First-principles data

According to DFT (r2SCAN), K<sub>3</sub>(NO<sub>2</sub>)<sub>2</sub>I in No. 12 has an atomic volume of 23.6 Å3/atom. At the r2SCAN with independent particles and HSE06's gap, at 589 nm level, Hg<sub>3</sub>Ge<sub>3</sub>Si<sub>5</sub>O<sub>17</sub> in No. 1 shows a birefringence at 589 nm (if below the direct band gap) of 0.487 and a real part of the refractive index at 589 nm (provided the direct gap exceeds the photon energy) of 1.83. According to hybrid DFT (HSE06), SrSb<sub>2</sub>O<sub>6</sub> in No. 155 has a theoretical direct band gap of 2.10 eV, a calculated density of 6.01 g/cm3 and a signed distance to the hull of all other phases (positive above) of 213 meV per atom. According to DFT (r2SCAN), CuZn<sub>2</sub> in No. 141 (NM calculation) has an atomic volume of 12.9 Å3/atom. According to r2SCAN+rVV10, Ga<sub>2</sub>Se<sub>3</sub> in No. 160 has a calculated density of 5.34 g/cm3 and a signed distance to the hull of all other phases (positive above) of 77 meV per atom. According to DFT (r2SCAN), LiMg<sub>2</sub>In<sub>2</sub> in No. 12 has a net magnetic moment μ of 0.00 μB per atom. According to DD-r2SCANH with spin-orbit coupling, rhombohedral LaOF has a minimum direct energy gap less the fundamental gap with the dielectric-dependent hybrid DD-r²SCANH of 0.00 eV. At the DFT (r2SCAN) level, Li<sub>3</sub>PS<sub>4</sub> in No. 31 shows an atomic volume of 19.7 Å3/atom. According to DFT (r2SCAN), LiRaF<sub>3</sub> in No. 221 (temperature: 300) has a phonon thermal conductivity κ<sub>ph</sub> in the direction where it is highest, from the Boltzmann equation with r2SCAN at room temperature of 2.64 W m-1 K-1, a lowest principal lattice thermal conductivity at room temperature from the phonon Boltzmann equation with r2SCAN force constants of 2.64 W m-1 K-1, a ratio of maximum to minimum directional lattice thermal conductivity at room temperature from the Boltzmann transport equation with the r2SCAN functional of 1.00, a lattice contribution to the thermal conductivity at room temperature (directional average, single isotope per element, r2SCAN + BTE) of 2.65 W m-1 K-1, a mean fractional phonon linewidth at room temperature from r²SCAN Boltzmann transport calculations of 6.4 % and a relative coherence contribution to the lattice thermal conductivity at room temperature (BTE, r2SCAN) of 12 %. At the DFT (r2SCAN) level, Pt<sub>4</sub>Zn<sub>3</sub>Ge<sub>5</sub> in No. 115 shows a width of the photon-energy interval showing hyperbolic behaviour of 0.00 eV, a chroma C* of 13, a lightness L* of 85, a CIELAB a* of -2, a color coordinate b* of 13 and a smallest principal plasma frequency ħω_p of 4.29 eV. According to DFT (PBEsol), Zr3ZnC in Pm-3m has a net magnetic moment μ of 0.00 μB per atom. According to hybrid DFT (HSE06), Zn<sub>2</sub>(TeO<sub>3</sub>)Cl<sub>2</sub> in No. 56 has a theoretical direct band gap of 5.12 eV.